Ba4Bi3HgO12 (barium bismuth mercury oxide) in P4/m, No. 83
functional: r²SCAN+rVV10
magnetic moment: 0.00 Bohr magnetons per atom

pyrite-type NiS2 in Pa-3
functional: r²SCAN
magnetic moment: 0.00 Bohr magnetons per atom

ZnGa2GeN4 in I-42m
functional: r²SCAN+rVV10
magnetic moment: 0.00 Bohr magnetons per atom

Cs2SiTe3 in C2/m
functional: r²SCAN+rVV10
magnetic moment: 0.00 Bohr magnetons per atom

Ba3FeMo2O9 (barium iron molybdenum oxide) in P4/mmm, No. 123
functional: r²SCAN
magnetic moment: 0.00 Bohr magnetons per atom

NiAs2O6 in P-31m
functional: r²SCAN+U
magnetic moment: 0.00 Bohr magnetons per atom

SrAl2C2 (strontium aluminum carbide) in P-3m1, No. 164
functional: r²SCAN
magnetic moment: 0.00 Bohr magnetons per atom

Mg5ZrAg4In2 in P4/mmm
functional: r²SCAN
magnetic moment: 0.00 Bohr magnetons per atom

Sc2Al4WO12 (scandium aluminum tungsten oxide) in R-3, No. 148
functional: r²SCAN
magnetic moment: 0.00 Bohr magnetons per atom

B15KN18 in Pm, No. 6
functional: r²SCAN+rVV10
magnetic moment: 0.00 Bohr magnetons per atom

Co12CuMnSn7Zr7 in F-43m, No. 216
functional: r²SCAN
remark: the magnetic order is undecided
magnetic moment: 0.00 Bohr magnetons per atom

Pb3MoO6 (lead molybdenum oxide) in C2/c, No. 15
functional: HSE
magnetic moment: 0.00 Bohr magnetons per atom

Li2Ca3NiO6 (lithium calcium nickel oxide) in C2/m, No. 12
functional: r²SCAN
magnetic moment: 0.00 Bohr magnetons per atom

calcium carbide (CaC2) in Pa-3, No. 205
functional: r²SCAN
magnetic moment: 0.00 Bohr magnetons per atom

Cs2Rh2AlAs2Te2 in P-4m2
functional: r²SCAN
magnetic moment: 0.00 Bohr magnetons per atom

HfZr2N4 in R-3m
functional: r²SCAN
magnetic moment: 0.00 Bohr magnetons per atom